Simulation summary

HSE06 ΔSCF on r²SCAN+rVV10 geometries gives a Mo atom (bonded to 6 C, and to 2 Cu of the surface) of intact adsorbed Mo(CO)6 on bare Cu2O(111) (coverage 0.81 per nm²) (remark: not checked against measurements; another termination may be more stable; the surface is metastable, as it has a lower form; partly dissociated, with a bond stretched by over 18%; includes a rearrangement of the slab; a bond of the surface opens; less sure, as electrons probably drifted into a level that the hole pulls down; less sure for a transition metal in a compound) a Mo 3d5/2 BE shift from Mo bonded to 6 C in gaseous hexacarbonylmolybdenum of -0.73 eV.